surface reaction N2H4(ads) → 2 NH2(ads) on Mo(110) with C6H6 preadsorbed at a coverage of 1.1 nm⁻², 1.75 nm² cell by optB88-vdW//rev-vdW-DF2 (remark: the same calculation in rev-vdW-DF2 missed its lab check on clean surfaces' barriers; any barrier to entering the layer is left out) -> energy of the activated complex relative to the reactant in the gas phase -1.13 eV
reaction Ru(cymene)(tmm)* → Ru(CH2C(CH)CH2)(cymene)* + H* on Ru(0001) precovered with 3.8 NH per nm², 1.59 nm² cell, cymene: p-cymene, tmm: trimethylenemethane by RPBE//rev-vdW-DF2 (remark: any barrier to entering the layer is left out; the top lies below the separated reactants or products) -> energy of the activated complex relative to the reactant in the gas phase 1.69 eV